First-principles data

formula & space group & system & method & remark & electron-phonon resistivity at 300 K [micro-ohm cm] \\
\hline
Ga2RhV5 & P-4m2, no. 115 & - & DFT (PBEsol) & doubtful & 100.9 \\
Ti2SbS & R3m, no. 160 & - & DFT (PBEsol) & - & 27.1 \\
PtTa & P4/nmm, no. 129 & - & DFT (PBEsol) & - & 15.4 \\
MgPd2Sc3 & P4/mmm, no. 123 & in the unit cell of Sc3Pd2Zn & DFT (r2SCAN) & - & 20.9 \\
MoHf2Ta2P5 & P-6m2, no. 187 & in the unit cell of Ta2Nb2MoP5 & DFT (r2SCAN) & - & 83.0 \\
Ti4ZnC2P & P-6m2 & - & DFT (PBEsol) & - & 47.4 \\
W5V3 & P4/mmm, no. 123 & in the unit cell of Ta3W5 & DFT (PBEsol) & - & 7.8 \\
CuYCaSi & F-43m, no. 216 & - & DFT (r2SCAN) & - & 32.3 \\